Computed values

| Compound | Symmetry | System | Theory | Remark | Result |
|---|---|---|---|---|---|
| orthorhombic WMnSi$_{2}$(010) surface | Amm2, #38 | d$_{slab}$ = 4.5 Å | PET-OMat-S (machine-learned potential) | - | γ$_{surf}$ 2.19 J/m² |
| tetragonal Sc$_{2}$CaCO$_{2}$ | I4/mmm, #139 | point defect V$_{C}^{×}$, 30-atom simulation cell, with respect to the elemental phases | PBE | - | energy of formation 1.39 eV |
| monoclinic Au$_{4}$N$_{3}$F$_{3}$ | C2, #5 | - | PET-MAD-S 1.6 (machine-learned potential) | - | cell volume per atom 14.7 Å³ per atom |
| β-RuP4 | P-1 | (001) surface, 11.7 Å film | PBE | - | E$_{vac}$ − E$_{VBM}$ 4.97 eV |
| trigonal B$_{3}$N$_{2}$P(11$\bar{2}$0) surface | P3m1, #156 | d$_{slab}$ = 6.9 Å | PBE | - | CBM depth below vacuum 4.44 eV |
| tetragonal MgGeP$_{2}$ | I$\bar{4}$2d, #122 | - | PBEsol+D3 | - | formation energy from the elements -0.29 eV atom⁻¹ |
| hexagonal Mo$_{3}$CrC$_{2}$N$_{2}$ | P$\bar{6}$m2, #187 | - | PBEsol | - | a-axis length 2.824 Å; c-axis lattice parameter 11.04 Å; mass density 8.535 g/cc; mean NN distance 2.114 Å; min. internuclear distance 2.038 Å |
| orthorhombic Mo$_{2}$W(010) surface | Fmmm, #69 | d$_{slab}$ = 11.1 Å | r2SCAN | - | WF 4.58 eV |
| trigonal AlGa$_{2}$NP$_{2}$(11$\bar{2}$0) surface | P3m1, #156 | d$_{slab}$ = 7.3 Å | PBEsol | - | mean NN distance 2.115 Å; vertical distance between the film's topmost and bottommost nuclei 6.312 Å; min. internuclear distance 1.867 Å |
| tetragonal Ta$_{2}$Si | I4/mcm, #140 | point defect Ta$_{Si}^{×}$, 24-atom supercell | PBE | - | D(E) averaged from about 0.4 eV below to about 0.4 eV above E$_{F}$ 0.734 states/eV per atom |
| orthorhombic GaIn$_{2}$P$_{3}$(100) surface | Imm2, #44 | d$_{slab}$ = 6.0 Å | LDA | - | E$_{vac}$ − E$_{VBM}$ 5.41 eV |
| HgPd | - | (110)-oriented film, ~11 Å thick, outermost Hg replaced by Zn | PBE | doubtful | D(E) averaged from about 0.2 eV below to about 0.2 eV above E$_{F}$ 0.350 states/eV per atom |
| monoclinic SnSiS$_{2}$Se$_{2}$ | C2, #5 | biaxial ε$_{∥}$ = +3% on (001) ≡ {110}_tet | PBEsol | - | computed largest eigenvalue gap in the neighborhood of the Fermi level 1.611 eV; computed occupied-unoccupied gap 1.611 eV |
| tetragonal RhIr$_{3}$(100) surface | I4/mmm, #139 | d$_{slab}$ = 5.7 Å | PBE | - | WF 5.39 eV |
| CuAu-type BiNa(101) surface | - | d$_{slab}$ = 16.9 Å | r2SCAN+rVV10 | doubtful: it includes the strain energy of another functional's geometry | γ$_{surf}$ 0.40 J/m² |
| Ta3CN2 | R32 | Ti substituting for Ta, 1 in 12 | r2SCAN+SOC | doubtful: it includes the strain energy of another functional's geometry | energy of substitution -0.09 eV |